Simulation summary

RbAlO2 (Pna21), (010) surface, 4.0 Å film by PBE+D3(BJ) => CBM depth below vacuum 1.8 eV
GeCr2SiTe6 (R3), ultrathin sheet, 1L by HSEsol => calculated energy gap 1.1 eV
Co2GaAs (P21), (001) surface, 9.4 Å film by GGA-PBE => average distance from each atom to its closest neighbor 2.348 Å, film thickness (nucleus to nucleus) 7.969 Å, minimum interatomic distance 2.306 Å
Ga2O3 (R-3) by MACE-MPA-0+D3(BJ) (machine-learned potential) => E_f -2.0 eV/atom [experimental value: Ga2O3 (C2/m): formation enthalpy -1089 kJ/mol (298.15 K)]
WC-type NbN(11-20) surface, t_film = 5.9 Å by GGA-PBEsol => surface formation energy 3.2 J/m^2
In3Al2P5 (R3m) by GGA-PBEsol (remark: doubtful) => average electron effective mass 0.37 m0
Zn6Ga2AlBN8 (P1) by GGA-PBEsol => ρ 4.759 g/cm³, average distance from each atom to its closest neighbor 1.802 Å, length of lattice vector a 5.486 Å, lattice parameter b 6.303 Å, cell length c 7.528 Å, average nearest-neighbor distance around Al (CN = 4) 1.916 Å
Co3NiSiGe (Pm) by GGA-PBEsol => net spin moment 0.2 μB per atom